First-principles data

We ran phonons alone in r²SCAN, at 300 K on Cu4 Ge4 Sr3 (Immm) and found that its electron MFP at room temperature from r²SCAN is 6.2 nm.
When Cd2 O3 Zn1 (Imm2) is calculated with HSE06 with spin-orbit coupling where it matters, at 300 K, the HSE06 density-of-states hole mass m_dh is 2.32 m_e and the m*_DOS,e (HSE06) is 0.18 m_e.
We ran r²SCAN on Mg2B (P-3m1) and found that its mean atomic volume is 15.9 Å3/atom.
We ran derived from displacements and Berry phases for the dielectric response (r²SCAN+U) on Mn3 Na4 O10 Sb2 (P-1) and found that its lowest polar phonon frequency is 38 1/cm.
We ran HSEsol on Hg1 K2 Sn1 Te4 (I-42m) and found that its magnetic moment is 0.00 Bohr magnetons per atom.
We ran r²SCAN+U on Ba2SrCoV2F14 (C2/c) and found that its E_f is -3.57 eV/atom.
When Cu3 S4 Si1 (I-42m) is calculated with r²SCAN, the modulus of rigidity (G) is 34 GPa and the Young's modulus is 91 GPa.
When Mn1 Na2 O3 (C2/m) is calculated with r²SCAN+rVV10, the E_f is -2.04 eV/atom.